Compound & Symmetry & Case & Method & Mean NN distance [Å] & Slab thickness d between the centres of the outermost atoms [Å] & Shortest interatomic distance [Å] \\
\hline
ScNi2P2 & I4/mmm & (100) surface, 5.6 Å film & DFT (r2SCAN) & 2.289 & 4.019 & 2.160 \\
PtAgCu2(100) surface & #139 & 8.0 Å thick film & DFT (r2SCAN) & 2.576 & 6.243 & 2.549 \\